Calculations on O substituting for N adjacent to O substituting for N in wurtzite AlN in No. 186 (charge +1, spin 1/2, about Cs symmetry, nucleus: N with 4 Al at 1.88 Å, 3.59 Å from the atom with the most spin) with PBEsol on HSE06 geometries (remark: this charge is never the stable one) yield an isotropic part of the nitrogen-14 hyperfine tensor of 35.8 MHz, a ¹⁴N anisotropic hyperfine constant b (A∥ = a + 2b) of 2.70 MHz, a C$_{Q}$(¹⁴N) of 0.17 MHz and a local spin population from Voronoi analysis of 0.070 electrons.
Calculations on F substituting for N adjacent to F substituting for N in α-GaN (charge +1, spin 1/2, about C1 symmetry, nucleus: N with 4 Ga at 1.94 to 1.95 Å, 1.95 Å from the atom with the most spin) with r2SCAN on HSE06 geometries (remark: this charge is never the stable one; in a test radical the isotropic part was over 25% off the all-electron value) yield an isotropic part of the nitrogen-14 hyperfine tensor of 30.1 MHz and a ¹⁴N anisotropic hyperfine constant b (A∥ = a + 2b) of 3.39 MHz.
Calculations on Mg substituting for B adjacent to a N vacancy in h-BN (at the measured lattice, charge +1, spin 1/2, about Cs symmetry, nucleus: N with 3 B at 1.46 to 1.49 Å, 2.5 Å from the atom with the most spin, mean of 2 alike) with PBEsol on HSE06 geometries yield an isotropic part of the nitrogen-14 hyperfine tensor of 2.33 MHz, a ¹⁴N anisotropic hyperfine constant b (A∥ = a + 2b) of 0.56 MHz, a C$_{Q}$(¹⁴N) of 0.62 MHz and a local spin population from Voronoi analysis of 0.009 electrons.